Calculated properties

[r2SCAN+rVV10] tetragonal La10S19 [P42/n]: shear modulus = 42 GPa, modulus of elasticity = 107 GPa